DFT results

## InIr₄La₂As₃ (P4̄m2), neutral interstitial He (Heᵢ), 30-atom supercell, referenced to the pure elements
GGA-PBEsol results
E_f: 1.86 eV